N2 Nb1 Zr1 [P4/mmm], (110) plane strained biaxially by -1.2% by SevenNet-l3i5 (machine-learned potential) => strain energy Es 5.937 meV/atom, ⟨σ∥⟩ (tension positive) -6.983 GPa